According to r²SCAN, orthorhombic Bi2Se3 (biaxially strained by -1.5% in the (001) plane) has a conduction-band effective mass of 0.29 m_e. Experiment gives unstrained Bi2Se3 (trigonal, R-3m) an electron mass of 0.15 m_e (density-of-states).
According to DFT-LDA, Li7NbO6 (#146) (biaxially strained by +1% in the (11-20) plane) (remark: doubtful: the differences between the cells may be largely numerical noise or rounding) has a conduction-band effective mass of 2.44 m_e.
According to HSE, Ca2CN2H2 (#164) has a conduction-band effective mass of 0.82 m_e.
At the r²SCAN level, InIrF6 (R-3) shows a conduction-band effective mass of 1.75 m_e.